DFT results

hexagonal TlGaSSe (P-6m2, #187); rVV10; polycrystalline shear modulus in the Voigt-Reuss-Hill approximation 13.77 GPa; Hill Young's modulus EH 35.76 GPa; elastic constant C11 65.77 GPa; elastic constant C12 21.27 GPa; elastic constant C13 14.11 GPa; elastic constant C33 43.01 GPa
tetragonal Fe₃CoPtNi (P4mm, #99); PBE; DOS near EF (about ±0.2 eV) 0.999 states/eV per atom; spin polarisation of the electronic states near the Fermi level -68.88 %; largest single-site spin moment (m_max) 2.860 μB